HSE06 run on ZrPtCuSn (F4̄3m) (remark: without LO-TO splitting) finished: top optical phonon = 169 cm-1
PBEsol run on Cd₄S₃Se (R3m) finished: calculated smallest direct gap = 0.656 eV
PET-OMAD-S (machine-learned potential) run on HfTi₅Mo₂Ga₄ (C2/m), biaxially strained by +2.4% in the (001) plane finished: volume = 16 Å³/atom
HSE06 run on ZrAuSn₂ (P4/mmm) finished: energy of formation = -0.3 eV/atom
PET-MAD-S 1.6 (machine-learned potential) run on Ga₃PAsSb (P3m1) finished: elastic constant C44 = 34.95 GPa, Poisson's ratio (Hill average) = 0.242, Vickers hardness (empirical estimate) = 5.806 GPa, longitudinal speed of sound in a polycrystal = 4.723 km/s, transverse speed of sound in a polycrystal = 2.755 km/s, elastic Debye temperature = 316.0 K
PBEsol+DMFT run on Fe₂Co (P3̄m1), biaxially strained by -1.5% in the (0001) plane finished: largest lasting moment of a d shell in the paramagnet = 2.222 μB, largest instantaneous moment of a d shell = 2.564 μB
BEEF-vdW run on NaTlTe₂ (R3̄m) finished: volume = 33 Å³/atom
PBEsol run on fluorite-type PtSn₂, biaxially strained by +2% in the (111) plane finished: lowest optical phonon at the zone centre (negative if imaginary) = 117.0 cm⁻¹
EAM (force field) run on MgTiFe₄ (F4̄3m) (remark: without LO-TO splitting) finished: top optical phonon = 371 cm-1
r2SCAN+rVV10 run on TiNiGe (P6̄2m) finished: density of states within about 0.4 eV of the Fermi level = 0.631 states/eV per atom
PBEsol run on TiMoSi2C4 (P3m1), at 8 GPa finished: volume = 11 Å³/atom
r2SCAN+SOC run on Al4Se3S2 (C2/m) finished: energy of formation = -0.8 eV/atom